{"formula": "1T-hafnium(IV) selenide", "xc": "optB88-vdW", "G_VRH [GPa]": 22.83, "polycrystalline Young's modulus (Hill) [GPa]": 55.80, "C11 [GPa]": 117.2, "C12 [GPa]": 24.06, "C13 [GPa]": 8.64}
{"formula": "HfZr2TaMo2", "sg": "Imm2", "xc": "SevenNet-l3i5 (machine-learned potential)", "G_VRH [GPa]": 37.00, "polycrystalline Young's modulus (Hill) [GPa]": 103.3}
{"formula": "KLaNb2O6", "sg": "P4/mmm", "xc": "MACE-MPA-0 (machine-learned potential)", "G_VRH [GPa]": 65.33, "polycrystalline Young's modulus (Hill) [GPa]": 174.4, "C11 [GPa]": 311.3, "C12 [GPa]": 99.55, "C13 [GPa]": 106.7, "C33 [GPa]": 338.2}
{"formula": "Mg2GeSiO6", "sg": "R3", "xc": "rigid-ion Morse (force field)", "G_VRH [GPa]": 88.35, "polycrystalline Young's modulus (Hill) [GPa]": 230.1, "C11 [GPa]": 382.3, "C12 [GPa]": 158.6, "C13 [GPa]": 88.75, "C33 [GPa]": 327.3}
{"formula": "HfSiC2", "sg": "P3m1", "xc": "PET-OMat-S+D3(BJ) (machine-learned potential)", "G_VRH [GPa]": 37.92, "polycrystalline Young's modulus (Hill) [GPa]": 105.9, "C11 [GPa]": 297.5, "C12 [GPa]": 101.8, "C13 [GPa]": 98.57, "C33 [GPa]": 347.0}
{"formula": "B1 zinc(II) oxide", "observed": "ZnO (P63mc): Young's modulus 127 GPa; ZnO (wurtzite, P63mc): shear modulus 45 GPa", "xc": "SevenNet-l3i5+D3(BJ) (machine-learned potential)", "G_VRH [GPa]": 66.09, "polycrystalline Young's modulus (Hill) [GPa]": 176.6, "energy relative to wurtzite [meV/atom]": 95.47}
{"formula": "Sn4BNS2", "sg": "P-3m1", "xc": "PET-OMat-S (machine-learned potential)", "G_VRH [GPa]": 16.67, "polycrystalline Young's modulus (Hill) [GPa]": 42.41, "C11 [GPa]": 115.2, "C12 [GPa]": 36.15, "C13 [GPa]": 16.48, "C33 [GPa]": 19.05}
{"formula": "Sc4Ga3PN8", "sg": "Pm", "xc": "PET-OMAD-S (machine-learned potential)", "G_VRH [GPa]": 49.67, "polycrystalline Young's modulus (Hill) [GPa]": 134.0, "polycrystalline Poisson's ratio ν (Hill average)": 0.349, "isotropic aggregate V_P [km/s]": 6.918, "speed of sound (shear waves, polycrystal) [km/s]": 3.331, "Debye temperature from elastic constants [K]": 482.5}